* amorphous InGaZnO4 bearing 6.9 OH groups per square nanometer, surface Ga atom (bonded to 4 O; 2.0 Å below the surface's top heavy atom; one of 2 alike): PBEsol ΔSCF on r2SCAN+rVV10 geometries (remark: its lab check passed, but had no case like this; one small patch, and a learned potential made the glass; the surface is metastable, as it has a lower form; its calibration, in a metal, may not carry over) core-level Ga 2p3/2 binding energy (from the vacuum level, calibrated to one measured line) 1121.70 eV